[r2SCAN+rVV10] clean Cu(111) surface, H2O adsorbed on a full inhibitor layer of CF3COOH (bound by CF3COOH → C2O2F3* + ½ H2; 6.1 per nm²), lateral cell area: 1.48 nm² (remark: this method missed its lab check on layers' densities and losses; includes a rearrangement of the surface): molecular adsorption energy, E(surface + molecule) − E(surface) − E(molecule) = -0.95 eV
[rev-vdW-DF2//r2SCAN+rVV10] clean TiN (100) facet, bis(ethylcyclopentadienyl)ruthenium adsorbed on a full inhibitor layer of diethyl disulfide (bound by Et2S2 → 2 C2H5S*; 2.8 per nm²), lateral cell area: 1.78 nm² (remark: not checked against measurements; its electronic state is in doubt): molecular adsorption energy, E(surface + molecule) − E(surface) − E(molecule) = -0.55 eV
[rev-vdW-DF2//r2SCAN+rVV10] β-Si3N4(0001) terminated with 6.0 Cl/nm² and 6.0 NH/nm², tricarbonyl(trimethylenemethane)ruthenium adsorbed, lateral cell area: 1.50 nm² (remark: not checked against measurements): molecular adsorption energy, E(surface + molecule) − E(surface) − E(molecule) = -0.32 eV
[optB88-vdW//r2SCAN+rVV10] clean c-TaN(100), distorted, HfCl4 adsorbed on a full inhibitor layer of aniline (bound by aniline → C6H6N* + ½ H2; 3.9 per nm²), lateral cell area: 1.54 nm² (remark: not checked against measurements; its electronic state is in doubt; the ideal slab's distortion is peculiar to this cell): molecular adsorption energy, E(surface + molecule) − E(surface) − E(molecule) = -0.57 eV
[optB88-vdW//r2SCAN+rVV10] a-SiO2 slab with 4.1 surface OH per nm², bis(ethylcyclopentadienyl)ruthenium adsorbed on a full inhibitor layer of (dimethylamino)dimethyl(3,3,3-trifluoropropyl)silane (bound by SiMe2(C2H4CF3)(NMe2) + H* → SiC5H10F3* + C2H7N; 2.1 per nm²), less one molecule per cell,, lateral cell area: 1.45 nm² (remark: not checked against measurements; one patch of a glass that a learned potential made; the slab has a lower form): molecular adsorption energy, E(surface + molecule) − E(surface) − E(molecule) = -1.47 eV
[rev-vdW-DF2//r2SCAN+rVV10] bare Ru(0001), bis(ethylcyclopentadienyl)ruthenium adsorbed on a full inhibitor layer of (diethylamino)trimethylsilane (bound by SiMe3(NEt2) → SiC7H18N* + ½ H2; 1.9 per nm²), 1.57 nm² cell (remark: not checked against measurements): molecular adsorption energy, E(surface + molecule) − E(surface) − E(molecule) = -0.55 eV
[rev-vdW-DF2//r2SCAN+rVV10] NiSi(010) without adsorbates, in the Pnma convention that takes b as the shortest axis, MoO2Cl2 adsorbed on a full inhibitor layer of (dimethylamino)trimethylsilane (bound by SiMe3(NMe2) → SiC5H14N* + ½ H2; 0.9 per nm²), lateral cell area: 1.13 nm² (remark: not checked against measurements; includes a rearrangement of the surface; the slab has a lower form): molecular adsorption energy, E(surface + molecule) − E(surface) − E(molecule) = -2.24 eV
[rev-vdW-DF2//r2SCAN+rVV10] clean W(110) surface, tetrakis(dimethylamido)zirconium adsorbed on a full inhibitor layer of aniline (bound by aniline → C6H6N* + ½ H2; 2.7 per nm²), lateral cell area: 1.48 nm² (remark: not checked against measurements): molecular adsorption energy, E(surface + molecule) − E(surface) − E(molecule) = -0.85 eV
[ωB97M-V//r2SCAN+rVV10] a-HfO2 slab with 6.7 surface OH per nm², tetrakis(dimethylamido)hafnium adsorbed on a full inhibitor layer of imidazole (bound by imidazole + OH* → C3H3N2* + H2O; 3.3 per nm²), less one molecule per cell,, lateral cell area: 1.19 nm² (remark: not checked against measurements; a better pose may have been missed; one patch of a glass that a learned potential made): molecular adsorption energy, E(surface + molecule) − E(surface) − E(molecule) = -1.42 eV
[optB88-vdW//r2SCAN+rVV10] a-Al2O3 slab with 7.2 surface OH per nm², MoO2Cl2 adsorbed on a full inhibitor layer of butanoic acid (bound by nPrCOOH + OH* → C4H7O2* + H2O; 4.5 per nm²), less one molecule per cell,, lateral cell area: 1.11 nm² (remark: not checked against measurements; one patch of a glass that a learned potential made; the reference layer relaxed to a lower form; the slab has a lower form): molecular adsorption energy, E(surface + molecule) − E(surface) − E(molecule) = -1.31 eV
[rev-vdW-DF2//r2SCAN+rVV10] a-MoO3 surface (4.1 OH nm⁻²) representing the native oxide of molybdenum, HfCl4 adsorbed on a full inhibitor layer of ethanol (bound by EtOH + OH* → C2H5O* + H2O; 3.4 per nm²), lateral cell area: 1.46 nm² (remark: not checked against measurements; one patch of a glass that a learned potential made): molecular adsorption energy, E(surface + molecule) − E(surface) − E(molecule) = -1.44 eV
[HSE06-D3(BJ)//r2SCAN+rVV10] wurtzite-structure (B4) CoO(0001) with 5.7 bridging OH per nm², standing in for the native oxide of cobalt, tricarbonyl(trimethylenemethane)ruthenium adsorbed on a full inhibitor layer of ethanol (bound by EtOH + OH* → C2H5O* + H2O; 5.7 per nm²), lateral cell area: 1.40 nm² (remark: not checked against measurements): molecular adsorption energy, E(surface + molecule) − E(surface) − E(molecule) = -0.37 eV